With DFT (PBEsol), we obtain for the (10-10) facet of zirconium mononitride in P6_3/mmc, No. 194 (8.2 Å thick) a work function of 4.0 eV. Measurements on ZrN (Fm-3m) find a work function of 3.9 eV.

Calculations on BaPbSr2Hf4O12 in P4/mmm, No. 123 with DFT (PBE) yield a formation energy of -3.2 eV/atom.

With DFT (PBE), we obtain for a 2D form of lead oxalate in P-1, No. 2 (layer number N = 1) (remark: doubtful: it includes the strain energy of another functional's geometry) a formation energy of -1.2 eV/atom.

Calculations on beryllium bromide in Ibam, No. 72 with PBE+D3(BJ) yield a mean electronic relative permittivity of 3.102 and a long-wavelength refractive index (mean over directions) of 1.761.

With optB88-vdW, we obtain for Al2SbAs in P-4m2, No. 115 a volume of 27 Å³/atom.

Calculations on Ba2ZrTiO6 in Fm-3m with r2SCAN meta-GGA yield a formation energy of -3.5 eV/atom.

With r2SCAN meta-GGA, we obtain for the (11-20) facet of TiWTaC3 (titanium tungsten tantalum carbide) in P3m1, No. 156 (9.2 Å thick) a density of states within about 0.2 eV of the Fermi level of 0.344 states/eV per atom.

Calculations on Zn5S4Se in R3m, No. 160 with DFT (PBEsol) yield a mean electron effective mass of 0.15 m_e.